Simulation summary

Formula, Symmetry, Case, Functional, Result, measured
B1 Nd3 O9 W1, P63, -, r2SCAN, ρ_calc 7.05 g/cm3; ΔE vs. competing phases -24 meV atom⁻¹, -
ZnAl2GeN4, Pc, -, r2SCAN, ρ_calc 4.74 g/cm3; ΔE vs. competing phases 5 meV atom⁻¹; energy of cohesion 4.94 eV per atom, -
Se1 Ta2, C2/m, -, r2SCAN, ρ_calc 13.20 g/cm3; ΔE vs. competing phases 47 meV atom⁻¹; energy of cohesion 6.63 eV per atom; total DOS at the Fermi energy 0.50 per eV per atom, -
Bi2 Br7 Rb1, P-1, -, r2SCAN+rVV10, ρ_calc 5.05 g/cm3; ΔE vs. competing phases 6 meV atom⁻¹; energy of cohesion 2.70 eV per atom, -
Ga2BiSb, I-42d, -, r2SCAN+rVV10, ρ_calc 6.52 g/cm3; ΔE vs. competing phases 6 meV atom⁻¹; energy of cohesion 2.95 eV per atom; total DOS at the Fermi energy 0.00 per eV per atom, -
monoclinic zinc metasilicate pyroxene, -, -, r2SCAN, ρ_calc 4.24 g/cm3; ΔE vs. competing phases 28 meV atom⁻¹; energy of cohesion 5.40 eV per atom, ZnSiO3 (amorphous): density 3.86 g/cm³ (glass)
Cr1 Hg11 Mg4 Se16, I-42m, -, r2SCAN+rVV10, ρ_calc 6.75 g/cm3; ΔE vs. competing phases 73 meV atom⁻¹; energy of cohesion 2.48 eV per atom, -
YTa2N4, Cmcm, -, PBEsol, ρ_calc 10.47 g/cm3; ΔE vs. competing phases -88 meV atom⁻¹; total DOS at the Fermi energy 0.17 per eV per atom, -
Ag8 Al4 Th1, I4/mmm, -, r2SCAN, ρ_calc 8.61 g/cm3; ΔE vs. competing phases -3 meV atom⁻¹; energy of cohesion 3.51 eV per atom; total DOS at the Fermi energy 0.37 per eV per atom, -
Ba1 Mg1 O7 Si2 Sr1, P21, -, r2SCAN, ρ_calc 3.98 g/cm3; ΔE vs. competing phases 1 meV atom⁻¹; energy of cohesion 6.13 eV per atom, -
Mo1 S16 Te7, R-3m, -, HSE06+D3, ρ_calc 4.55 g/cm3; ΔE vs. competing phases 176 meV atom⁻¹, -
Ge1 Hg1 Se1, Imm2, -, r2SCAN+rVV10, ρ_calc 7.23 g/cm3; ΔE vs. competing phases 47 meV atom⁻¹; energy of cohesion 2.62 eV per atom; total DOS at the Fermi energy 0.00 per eV per atom, -
Pt5 S4, P21/c, -, r2SCAN, ρ_calc 12.08 g/cm3; ΔE vs. competing phases 73 meV atom⁻¹; energy of cohesion 4.88 eV per atom; total DOS at the Fermi energy 0.32 per eV per atom, -
Hf1 O4 W1, Cmmm, -, r2SCAN+rVV10, ρ_calc 9.86 g/cm3; ΔE vs. competing phases 205 meV atom⁻¹; energy of cohesion 7.21 eV per atom; total DOS at the Fermi energy 0.10 per eV per atom, -
Ce3PI3, I4132, -, r2SCAN, ρ_calc 5.73 g/cm3; ΔE vs. competing phases -14 meV atom⁻¹; energy of cohesion 4.34 eV per atom; total DOS at the Fermi energy 0.39 per eV per atom, -
Ac1 Ga4 Ir2, Pnma, -, r2SCAN, ρ_calc 11.08 g/cm3; ΔE vs. competing phases 4 meV atom⁻¹; energy of cohesion 4.83 eV per atom; total DOS at the Fermi energy 0.41 per eV per atom, -
Ca1 Ga2 Mg4, P42/mnm, -, r2SCAN, ρ_calc 2.92 g/cm3; ΔE vs. competing phases 16 meV atom⁻¹; energy of cohesion 2.33 eV per atom; total DOS at the Fermi energy 0.44 per eV per atom, -
As3 Rh4 Sr1, Pnma, -, r2SCAN, ρ_calc 8.27 g/cm3; ΔE vs. competing phases 18 meV atom⁻¹; energy of cohesion 4.76 eV per atom; total DOS at the Fermi energy 0.42 per eV per atom, -
B1 Pd8, Fm-3m, -, r2SCAN, ρ_calc 11.12 g/cm3; energy of cohesion 4.45 eV per atom; total DOS at the Fermi energy 0.851 per eV per atom, -
YPt2In, P63/mmc, -, r2SCAN, ρ_calc 12.22 g/cm3; ΔE vs. competing phases -26 meV atom⁻¹; energy of cohesion 5.54 eV per atom; total DOS at the Fermi energy 0.56 per eV per atom, -
O6 Ra5 Sc1, C2/m, -, r2SCAN, ρ_calc 8.59 g/cm3; ΔE vs. competing phases 139 meV atom⁻¹; energy of cohesion 4.96 eV per atom; total DOS at the Fermi energy 0.18 per eV per atom, -
cubic double perovskite barium yttrium niobate, -, -, r2SCAN, ρ_calc 6.06 g/cm3; ΔE vs. competing phases -68 meV atom⁻¹; energy of cohesion 6.55 eV per atom, density 6.11 g/cm³
SbAs2Se6, C2/c, -, r2SCAN, ρ_calc 5.19 g/cm3; ΔE vs. competing phases 122 meV atom⁻¹; energy of cohesion 2.64 eV per atom; total DOS at the Fermi energy 0.32 per eV per atom, -
O1 Sc3 Zn1, Pm-3m, -, r2SCAN+rVV10, ρ_calc 4.41 g/cm3; ΔE vs. competing phases -61 meV atom⁻¹; energy of cohesion 4.98 eV per atom; total DOS at the Fermi energy 0.42 per eV per atom, -
Cu7Au, Fm-3m, -, r2SCAN, ρ_calc 10.81 g/cm3; ΔE vs. competing phases 25 meV atom⁻¹; energy of cohesion 3.83 eV per atom; total DOS at the Fermi energy 0.28 per eV per atom, -
Ag5 Pt1, P-3m1, -, r2SCAN, ρ_calc 12.12 g/cm3; ΔE vs. competing phases 8 meV atom⁻¹; energy of cohesion 3.36 eV per atom; total DOS at the Fermi energy 0.30 per eV per atom, -
post-perovskite aluminum(III) oxide, -, -, r2SCAN+rVV10, ρ_calc 4.17 g/cm3; ΔE vs. competing phases 288 meV atom⁻¹; energy of cohesion 6.29 eV per atom, "Al2O3 (phase not stated): density 3.99 g/cm³ (298 K, hexagonal), cohesive energy 734.05 kcal/mol (enthalpy of atomisation at 298.15 K)"
orthorhombic antiperovskite Ba3SiO, -, -, r2SCAN+rVV10, ρ_calc 4.98 g/cm3; ΔE vs. competing phases -32 meV atom⁻¹; energy of cohesion 4.31 eV per atom, -
rock-salt TaC, Fm-3m, no spin, r2SCAN, ρ_calc 14.43 g/cm3; energy of cohesion 8.47 eV per atom; total DOS at the Fermi energy 0.299 per eV per atom, "TaC (Fm-3m): density 14.33 g/cm³; TaC (NaCl type, Fm-3m): cohesive energy 8.49 eV per atom"
Al3 Fe4 Si1, P4/mmm, spin-paired calculation, r2SCAN, ρ_calc 6.20 g/cm3; energy of cohesion 4.42 eV per atom; total DOS at the Fermi energy 1.104 per eV per atom, -
gallium(III) arsenate (GaAsO4), Cmmm, -, r2SCAN, ρ_calc 6.06 g/cm3; energy of cohesion 4.46 eV per atom, "GaAsO4 (hexagonal, P3121): density 4.2 g/cm³ (calculated from X-ray cell)"
chromium diselenide (CrSe2), P-3m1, spin-paired calculation, r2SCAN+rVV10, ρ_calc 6.11 g/cm3; energy of cohesion 3.35 eV per atom; total DOS at the Fermi energy 0.56 per eV per atom, -